magnesium beryllium telluride MgBe2Te3 (Cmc21, orthorhombic)
functional: r²SCAN
strain at the best simple match to 4H-SiC(0001): 15.2 %